Computed values

electron-impact dissociative attachment of GaHFCl gas forming GaHF and Cl⁻ / r2SCAN-D4//ωB97X-D3(BJ) (remark: not checked against measurements) / thermochemical threshold energy at 0 K: 0.72 eV